Computed values

1. single silicon vacancy near the boundary between SiO2 and (001) Si0.75Ge0.25 epitaxially strained to Si, 4.8 Å into Si0.75Ge0.25 from interface no. 2, site having 1 Ge and 3 Si atoms as bonding partners: hybrid DFT (HSE06) (remark: one site in one model; one charge is only metastable; a nearby site is lower; a lower state of another sort isn't counted; this method missed its lab check) vertical CTL from q = +1 to q = 0 with respect to the Si0.75Ge0.25 VBM 0.13 eV, E(q = 0, geometry of q = +1) − E(q = 0, relaxed geometry) 0.29 eV, mass-weighted displacement ΔQ between charge states +1 and 0 7.6 amu^½ Å